Calculated properties

Compound & Symmetry & Case & Method & Remark & Result \\
\hline
La$_{2}$B$_{4}$O$_{9}$ & P$\bar{1}$, #2 & - & r2SCAN & without LO-TO splitting & highest optical phonon frequency at Γ 1347 cm⁻¹ \\
vacancy-ordered double perovskite cesium hexachlorotechnetate(IV) & - & at 300 K & r2SCAN+rVV10 & - & cubic-to-harmonic force ratio in percent at classical thermal displacements 22; percent 4-phonon contribution to τ⁻¹ of heat-carrying phonons 15; percentage contribution of tunneling to thermal conductivity 10 \\